formula	symmetry	case	functional	remark	result
BiSc₃S₆	Pnma	-	r2SCAN meta-GGA	-	density 4.00 g/cm3; energy relative to competing phases 40 meV atom⁻¹; E_coh per atom 4.92 eV/atom
CaIrAl₄Si₂ (102)	P4/mmm	-	RPBE	on (102), next to Al, Ca and Si	RPBE dissociative adsorption energy of N₂ (adjacent fragments) -0.49 eV
orthorhombic La₂TiO₅	-	neutral point defect v_O	HSE06 hybrid DFT	-	formation energy of a vacancy of the most electronegative species 5.65 eV; net moment change per monovacancy (ΔM_vac) 0.00 μB
MgHg₂Te₃	Cc	point defect Liᵢ	a hydrogen-like model (on r²SCAN+rVV10's band mass)	a hydrogen-like estimate	E_C − E_D 0.01 eV; deepest defect transition level, from the nearer of the VBM and CBM 0.01 eV
AgCuZnSiTe₄	I-4	point defect v_Cu	a hydrogen-like model (on r²SCAN+rVV10's band mass)	a hydrogen-like estimate	HSE06 defect acceptor level above the VBM 0.04 eV; deepest defect level from the nearest band edge (HSE06) 0.04 eV
CaSbO₃	R3	-	HSE06 hybrid DFT	-	calculated smallest valence-to-conduction band separation at the same k-point 3.53 eV; calculated E_g (with SOC) 3.42 eV
PbSn₄Te₅	R-3m	-	r²SCAN+rVV10	-	V/N 32.2 Å³ per atom
AuHf8Zr7O32	P1	-	r2SCAN meta-GGA	-	bulk modulus B_0 209 GPa
Gd₅Y₃O₁₂ (001)	I2₁2₁2₁	-	the study of adsorption in HSE06 (starting from r²SCAN's structures)	-	OH adsorption energy (HSE06) -1.52 eV
CeIr₂	Fd-3m	-	DFT (PBEsol)	-	magnetization M 0.00 μB/atom
AcPtAl	Pnma	-	r2SCAN meta-GGA	-	V/N 24.2 Å³ per atom
MgCoGa₂ (010)	Cmcm	-	RPBE	-	adsorption energy of atomic nitrogen at the GGA-RPBE level -0.03 eV
SnGe₃Te₄ (10-14)	R3m	-	r²SCAN+rVV10	-	γ_surf 0.35 J/m2
GeSiO₄	I-4	-	HSE06 hybrid DFT	-	calculated smallest valence-to-conduction band separation at the same k-point 6.87 eV; calculated E_g (with SOC) 6.80 eV
Ca₄Hg₃Sb	Im-3m	-	r2SCAN meta-GGA	-	magnetization M 0.00 μB/atom
In₅Se (11-2)	C2/m	-	r2SCAN meta-GGA	-	γ_surf 0.37 J/m2